First-principles data

According to r2SCAN meta-GGA, monoclinic IrRuRh3Pt2 (space group Cm) has an average volume per atom of 14.2 Å^3/atom.
At the DFT (PBEsol) level, a (100)-oriented tetragonal MnPtCu2 surface (space group I4/mmm) (film thickness 7.4 Å) shows a net magnetic moment μ of 1.11 μB per atom.
According to DFT (PBEsol), Co substituting for Ni in Pd2Ni2GeSi (space group P4mm) (1 in 8) has a D(E) averaged from about 0.4 eV below to about 0.4 eV above EF of 0.198 states/eV per atom.
According to DFT (PBEsol), a Nb-for-Al substitution in rhombohedral Ti3AlC (space group R-3m) (on 1 of 7 sublattice sites) has a substitutional energy of 1.95 eV.
According to HSE06 hybrid DFT, Bi substituting for Sn in RhSn2 (space group I4/mcm) (1 in 16) has a substitutional energy of 0.65 eV.
According to HSE06@PBE, a sheet of monoclinic In3GaSe2S2 (space group Pm) (2L) (remark: doubtful) has an ionization potential of 6.38 eV.
At the MACE-MPA-0 (machine-learned potential) level, hexagonal Ta5CdS12 (space group P-62m) (near configuration) (remark: doubtful: it includes the strain energy of another functional's geometry) shows a pair association energy (negative favors association) of 1.597 eV.
At the PET-MAD-S 1.6 (machine-learned potential) level, neutral interstitial Sb in CuPt-ordered InGaSb2 (pure-element reservoirs, 28-atom supercell) shows a defect formation energy of 2.43 eV.
At the MACE-MPA-0 (machine-learned potential) level, tetragonal YCo2BGe (space group I4mm) shows a ΔHf of -0.52 eV/atom.
According to WC, P substituting for Se (next to 1 Bi and 3 In) in In2BiSe4 (space group Imma) (1 in 16) has a D(E) averaged from about 0.4 eV below to about 0.4 eV above EF of 0.212 states/eV per atom.
According to PBEsol+D3(BJ), a sheet of rhombohedral Bi2Se2Te (space group R3m) (2L) (remark: doubtful) has an EA of 4.61 eV.
At the r²SCAN+SOC level, a (001)-oriented orthorhombic AuCu3In surface (space group Imma) (film thickness 19.1 Å) shows a WF of 4.32 eV.